Calculated properties

DFT (r2SCAN) run on Ni4VNb4P4 in I4/m, No. 87 finished: shear modulus = 120 GPa, Young's modulus E = 306 GPa
r2SCAN+rVV10 run on Ga5Zn3Ba2 in P-4m2, No. 115, face: (0 0 1) finished: E_surf of the energetically most favourable (001) termination = 0.48 J/m², (001) work function for the energetically most favorable termination = 2.16 eV